[r2SCAN+rVV10] Y5Au2Bi (I4/mcm): formation energy per atom = -0.81 eV/atom
[r2SCAN+rVV10] monoclinic ordered Ba0.5Ca0.5SiN2 (#14): formation energy per atom = -1.44 eV/atom
[r2SCAN] tetragonal MgScTi2CN3 (#123): formation energy per atom = -1.45 eV/atom
[r2SCAN] Hf2WC3 (P63/mmc): formation energy per atom = -0.78 eV/atom
[r2SCAN] Sc3As2Te (I4/mmm): formation energy per atom = -1.49 eV/atom
[r2SCAN] rhombohedral AgOsO3 (#167): formation energy per atom = -0.75 eV/atom
[r2SCAN+rVV10] trigonal Li2Rh3Sn (#164): formation energy per atom = -0.32 eV/atom
[r2SCAN] Co24OsPt23 (Cm): formation energy per atom = -0.11 eV/atom